DFT results

Formula & Space group & Method & Bulk modulus K [GPa] & measured \\
\hline
wurtzite CdS & P63mc & PBE+D3(BJ) & 60 & bulk modulus = 62.7 GPa (wurtzite) \\